DFT results

When a two-dimensional structure of WAsBr (+2% biaxial strain in its plane) is calculated with rev-vdW-DF2, the softest optical mode frequency at q = 0 (negative if unstable) is 131.3 cm-1.

We ran PET-MAD-S 1.6 (machine-learned potential) on TaWMo2C4 (P-6m2) and found that its softest optical mode frequency at q = 0 (negative if unstable) is 86.59 cm-1.